Computed values

With PET-OMAD-S (machine-learned potential), we obtain for magnesium rhodium silicide (Mg2Rh3Si) in Cmmm a G_VRH of 78.27 GPa, a Young's modulus E in the Hill approximation of 200.3 GPa, a polycrystalline Poisson's ratio ν (Hill average) of 0.280, a polycrystalline longitudinal sound velocity of 5.731 km/s, a transverse sound velocity vt of the polycrystalline aggregate of 3.170 km/s and a Debye temperature from elastic constants of 439.5 K. Calculations on potassium indium titanium chloride (K2InTiCl6) in R-3 with MACE-MPA-0 (machine-learned potential) yield a G_VRH of 5.66 GPa, a Young's modulus E in the Hill approximation of 15.38 GPa, an elastic constant C11 of 32.58 GPa, an elastic constant C12 of 18.10 GPa, an elastic constant C13 of 12.17 GPa and an elastic constant C33 of 20.55 GPa.